{"compound": "Ge7Si5", "space_group": "P1", "system": "Bi substituting for Ge (next to 3 Ge and 1 Si), 1 in 21", "method": "PBE+rVV10L", "remark": "doubtful: it includes the strain energy of another functional's geometry", "substitution energy [eV]": 1.39}
{"compound": "Al7Cu", "space_group": "P2/m", "system": "substitutional Pb on the Al site (site 2 of 5), 1 in 28", "method": "PBE+D3(BJ)", "remark": "doubtful: it includes the strain energy of another functional's geometry", "substitution energy [eV]": 1.64}
{"compound": "ordered W0.5Mo0.5S0.5Te1.5", "space_group": "P3m1", "system": "substitutional As on the Te site (site 1 of 3), 1 in 12", "method": "DFT-PBE", "remark": "doubtful: it includes the strain energy of another functional's geometry", "substitution energy [eV]": 0.61}
{"compound": "ordered Si0.5Ge0.375Sn0.125", "space_group": "P3m1", "system": "substitutional Pb on the Sn site, 1 in 4", "method": "MACE-MPA-0 (machine-learned potential)", "substitution energy [eV]": 0.75}
{"compound": "TaNb3Se8", "space_group": "P2/m", "system": "V substituting for Nb (site 1 of 2), 1 in 6", "method": "PET-OMat-S (machine-learned potential)", "substitution energy [eV]": 0.15}
{"compound": "Mo6IrAu", "space_group": "Pm-3", "system": "In substituting for Au, 1 in 4", "method": "DFT-PBE", "substitution energy [eV]": 0.09}
{"compound": "GaInO3", "space_group": "P63/mmc", "system": "substitutional Cd on the Ga site, 1 in 6", "method": "PET-OMat-S (machine-learned potential)", "substitution energy [eV]": 3.26}
{"compound": "PbFCl-type ZrOS", "system": "substitutional As on the S site, 1 in 8", "method": "DFT (r2SCAN)", "substitution energy [eV]": 2.90}
{"compound": "AgCoY2Sb2", "space_group": "R3m", "system": "substitutional Pt on the Ag site, 1 in 4", "method": "DFT-PBE", "remark": "doubtful: it includes the strain energy of another functional's geometry", "substitution energy [eV]": -1.42}
{"compound": "ordered HfS1.5Se0.5", "space_group": "P3m1", "system": "substitutional Lu on the Hf site (next to 6 S), 1 in 8", "method": "r2SCAN+D3(BJ)", "substitution energy [eV]": 0.44}
{"compound": "ordered W0.5Mo0.5Al5", "space_group": "P312", "system": "substitutional Cd on the Al site (site 2 of 5), 1 in 30", "method": "PW91", "remark": "doubtful: it includes the strain energy of another functional's geometry", "substitution energy [eV]": 1.43}
{"compound": "GaAl5N4As2", "space_group": "P3m1", "system": "O substituting for N (site 1 of 4), 1 in 16", "method": "DFT-PBE", "remark": "doubtful", "substitution energy [eV]": -0.91}
{"compound": "α-Ti", "space_group": "P63/mmc", "system": "substitutional Hf atom, under +1.6% of biaxial strain in the (0001) plane, 1 in 36", "method": "WC", "remark": "doubtful: it includes the strain energy of another functional's geometry", "substitution energy [eV]": 0.10}
{"compound": "WMo3S3Te5", "space_group": "P1", "system": "F substituting for S (site 3 of 3), 1 in 6", "method": "r2SCAN+rVV10", "substitution energy [eV]": -0.22}
{"compound": "ordered AlSeCl0.5Br0.5", "space_group": "Pmm2", "system": "substitutional Te on the Br site, under -1.2% of biaxial strain in the (001) plane (on the ordered crystal's own axes), 1 in 4", "method": "PBE+D3", "substitution energy [eV]": 2.24}
{"compound": "NaSnP", "space_group": "Cmc21", "system": "Ge substituting for P, under +1% of biaxial strain in the (10-10) plane (on the ordered crystal's own axes), 1 in 8", "method": "MACE-MPA-0 (machine-learned potential)", "substitution energy [eV]": 0.74}
{"compound": "delta-TiH2", "system": "substitutional F on the H site, 1 in 16", "method": "SevenNet-l3i5 (machine-learned potential)", "substitution energy [eV]": -2.89}
{"compound": "SnAuNi2", "space_group": "P4/mmm", "system": "substitutional Cd on the Sn site, 1 in 8", "method": "DFT (r2SCAN)", "remark": "doubtful: it includes the strain energy of another functional's geometry", "substitution energy [eV]": -0.04}
{"compound": "ZnBe3O4", "space_group": "Amm2", "system": "substitutional Cl on the O site (next to 4 Be), 1 in 16", "method": "DFT-PBEsol", "remark": "doubtful: it includes the strain energy of another functional's geometry", "substitution energy [eV]": 5.23}
{"compound": "WMoSe2Te2", "space_group": "P3m1", "system": "Cr substituting for W, 1 in 4", "method": "DFT-PBE", "remark": "doubtful: it includes the strain energy of another functional's geometry", "substitution energy [eV]": 0.23}
{"compound": "Li2AuGa", "space_group": "F-43m", "system": "Ge substituting for Ga, 1 in 8", "method": "SCAN", "remark": "doubtful: it includes the strain energy of another functional's geometry", "substitution energy [eV]": 0.04}
{"compound": "W3NbSe8", "space_group": "P-6m2", "system": "substitutional As on the Se site (site 2 of 4), 1 in 24", "method": "rVV10", "substitution energy [eV]": 1.39}
{"compound": "ordered InTe0.25Se0.25S0.5", "space_group": "P3m1", "system": "substitutional Cl on the Te site, 1 in 4", "method": "PBE+D3(BJ)", "substitution energy [eV]": -0.47}
{"compound": "ordered HfTa0.5Nb0.5N2", "space_group": "P3m1", "system": "substitutional Sb on the Ta site, 1 in 4", "method": "DFT-PBE", "substitution energy [eV]": 5.35}
{"compound": "wurtzite InN", "space_group": "P63mc", "system": "Hg substituting for In, 1 in 18", "method": "DFT (r2SCAN)", "substitution energy [eV]": 3.75}
{"compound": "C", "system": "P substituting for C in a sheet, 1 in 32", "method": "PBE+D3(BJ)", "remark": "doubtful: it includes the strain energy of another functional's geometry", "substitution energy [eV]": 3.03}
{"compound": "Ga2MgGeN4", "space_group": "I-4", "system": "substitutional Zn on the Ga site (site 2 of 2), 1 in 10", "method": "DFT (r2SCAN)", "substitution energy [eV]": 2.56}
{"compound": "B1 CdO", "system": "substitutional F on the O site, 1 in 16", "method": "DFT-PBE", "substitution energy [eV]": -1.36}
{"compound": "TiSiC2", "space_group": "P63mc", "system": "Zr substituting for Ti, 1 in 8", "method": "PET-MAD-S 1.6 (machine-learned potential)", "substitution energy [eV]": 0.83}
{"compound": "ZnCdGe2P4", "space_group": "I-4", "system": "In substituting for Cd, 1 in 4", "method": "MACE-MPA-0 (machine-learned potential)", "substitution energy [eV]": 0.23}
{"compound": "Mo2WZrSi4", "space_group": "Pmm2", "system": "substitutional Ag on the W site, 1 in 4", "method": "SevenNet-0 (machine-learned potential)", "substitution energy [eV]": 1.40}
{"compound": "ordered Hf0.5Ti0.5Se2", "space_group": "P-3m1", "system": "substitutional Br on the Se site (next to 3 Ti), 1 in 16", "method": "DFT (LDA)", "remark": "doubtful: it includes the strain energy of another functional's geometry", "substitution energy [eV]": -0.85}